Computed values

formula, case, theory, remark, interatomic distance of the newly created H-Ge bond in the reaction product [Å]
Cl-covered Ge(110), "reaction SiH2Cl2(g) + Cl* → H* + SiHCl3(g) (exchange with a surface group; the two bonds swap partners) at a surface Ge atom, 1.36 nm² cell", r²SCAN+rVV10, includes the strain of a crowded layer, 1.52